{"formula": "amorphous In-Ga-Zn-O (In:Ga:Zn = 2:1:2)", "case": "In atom (with a share of the trapped electrons; neighbours O at 2.19, 2.22, 2.40 and 2.44 Å; nearest metal Zn at 2.94 Å; 1.94 Å from the defect) at an O vacancy with one H 2.2 Å away (charge -1; as H on metal; the missing O was bonded to 1 In and 3 Zn; the metals nearest to the vacant site are Zn at 1.5 Å, In at 1.9 Å, Zn at 2.4 Å, Zn at 2.5 Å and Zn at 3.7 Å)", "xc": "r2SCAN meta-GGA", "remark": "not checked against measurements; a learned potential made the glass; metals trap two of the electrons, and in HSE06 such forms are almost never as stable as charge +1; without the cell's charged background, about 0.2 eV higher per unit of positive charge; with the core hole its sign may differ", "In 1s BE shift (initial state only) vs. mean In BE of the defect-free film [eV]": 0.47, "initial-state contribution to the In 1s binding energy shift, referenced to the same atom with no defect present [eV]": 0.00}